{"compound": "Hf3Nb2C4", "space_group": "C2/m", "method": "r²SCAN", "enthalpy of formation [eV per atom]": -0.98}
{"compound": "Zr4V4SiGe3", "space_group": "Pm", "method": "PET-OMAD-S (machine-learned potential)", "enthalpy of formation [eV per atom]": -0.74}
{"compound": "CaMgCu2As2", "space_group": "P-3m1", "method": "optPBE-vdW", "enthalpy of formation [eV per atom]": -0.60}
{"compound": "Zr2GeC MAX phase", "space_group": "P63/mmc", "method": "r²SCAN", "enthalpy of formation [eV per atom]": -0.94}
{"compound": "Pd2TeSeS2", "space_group": "P1", "system": "P1 order with 44% unlike pairs", "method": "PET-MAD-S 1.6 (machine-learned potential)", "enthalpy of formation [eV per atom]": -0.33}
{"compound": "Ni3Au2Ga", "space_group": "Cmmm", "method": "GGA-PBEsol", "enthalpy of formation [eV per atom]": -0.15}
{"compound": "SrCu2S2", "space_group": "I4/mmm", "method": "GGA-PBEsol", "enthalpy of formation [eV per atom]": -0.96}
{"compound": "Li3NbS2Se2", "space_group": "Cc", "system": "Cc order with 67% unlike pairs", "method": "MACE-MPA-0+D3(BJ) (machine-learned potential)", "enthalpy of formation [eV per atom]": -1.05}
{"compound": "NiCrF5", "space_group": "C2/c", "method": "r²SCAN", "enthalpy of formation [eV per atom]": -2.64}
{"compound": "kaliochalcite (KH3Cu2S2O10)", "method": "revTPSS", "remark": "doubtful: it includes the strain energy of another functional's geometry", "enthalpy of formation [eV per atom]": -1.12}
{"compound": "Ti2MoSe2Te4", "space_group": "P3m1", "method": "HSE", "remark": "doubtful: it includes the strain energy of another functional's geometry", "enthalpy of formation [eV per atom]": -0.70}
{"compound": "PdNiGe", "space_group": "P4/nmm", "method": "SevenNet-l3i5 (machine-learned potential)", "enthalpy of formation [eV per atom]": -0.47}
{"compound": "NiAgCu2", "space_group": "P2/m", "method": "MACE-MPA-0 (machine-learned potential)", "enthalpy of formation [eV per atom]": 0.15}
{"compound": "NaCdBr3", "space_group": "R-3", "method": "MACE-MPA-0 (machine-learned potential)", "enthalpy of formation [eV per atom]": -1.29}
{"compound": "HfTa3C3Si", "space_group": "R3m", "method": "SG4", "remark": "doubtful: it includes the strain energy of another functional's geometry", "enthalpy of formation [eV per atom]": -0.68}
{"compound": "Ba3Cu4Sb4", "space_group": "C2/m", "method": "BEEF-vdW", "remark": "doubtful: it includes the strain energy of another functional's geometry", "enthalpy of formation [eV per atom]": -0.59}